Calculated properties

1. amorphous In-Ga-Zn oxide (In:Ga:Zn = 4:2:3), O atom (bonded to 2 In and 1 Ga; 3.76 Å from the defect) at an O vacancy (charge 0; the missing O was bonded to 1 In, 1 Ga and 1 Zn; nearest metals Ga at 1.5 Å, In at 1.7 Å, Zn at 2.3 Å, In at 3.2 Å and Zn at 3.4 Å): LAK on r2SCAN geometries (remark: such values missed their lab check; a learned potential made the glass) ¹⁷O QCC (C_Q) 3.76 MHz